Calculated properties

| compound | theory | remark | standard deviation over sites of the Fermi level, counted upwards from the conduction band minimum, at which the ion takes two electrons and parts into a neutral O vacancy and a distant ion (charge +1) [eV] |
|---|---|---|---|
| substitutional Cl at the O site in a-InGaZnO with In:Ga:Zn = 2:1:2 | HSE06 | a learned potential made the glass; not checked against measurements; some of the neutral vacancies are shallow in r2SCAN, and may ionise in a larger cell | 0.28 |